Calculations on SbBr4 (Fd-3m) with r2SCAN+rVV10 yield an enthalpy of formation of -0.41 eV/atom. Calculations on CuSbTeSe (Cmc21) with r2SCAN with independent particles and HSE06's gap, at long wavelengths yield an independent-particle birefringence Δn in the long-wavelength limit of 0.207 and a zero-frequency IPA refractive index n(0) of 3.55. With AMSET without the carriers' screening of phonons (r2SCAN's bands fitted to HSE06's, with spin-orbit coupling), we obtain for Cs2Pd3SnSe6 (R-3m) (temperature: 300, bands: hse06, carriers: holes, doping: 19) a μp at 300 K from AMSET of 12 cm²/(V s), a hole drift mobility along the second-best axis at T = 300 K from AMSET of 15 cm²/(V s), a POP share of the total hole scattering rate at 300 K (pure crystal) of 99 %, a polar optical phonon scattering rate of holes in the pure crystal at 300 K of 144.6 per ps, a hole drift mobility μ computed using AMSET at a carrier density of 10¹⁹ cm⁻³ and 300 K of 10 cm²/(V s) and an electrical conductivity σ computed with AMSET for 10¹⁹ cm⁻³ hole doping at 300 K of 16 S/cm. Calculations on LiScIrP (F-43m) with r2SCAN with the gap of HSE06, with independent particles yield an imaginary refractive index k of the film at 365 nm of 1.82 and a film refractive index at 365 nm of 3.46.